Simulation summary

Formula; Space group; System; Method; Mean density of states in a window of roughly ±0.2 eV centred on EF [states/eV per atom]
B4Cr3Ga; No. 47; +3.6% equibiaxial strain in (001), other strain components zero; DFT (LDA); 0.617